DFT results

formula, symmetry, case, theory, energy difference ΔE with respect to the unstrained lattice [meV atom⁻¹], axial stress under uniaxial loading (tensile positive) [GPa]
TiO2(B), No. 12, -1% [100] uniaxial strain, GFN1-xTB (tight binding), 0.562, -1.733